First-principles data

Sc3P in Pnma; PBEsol, at 300 K with vibrations; mean atomic volume at T = 300 K from the PBEsol functional with lattice vibrations: 20.03 Å3/atom
BiBr3 in C2/m; DFT-HSE06; computed bandgap energy: 3.49 eV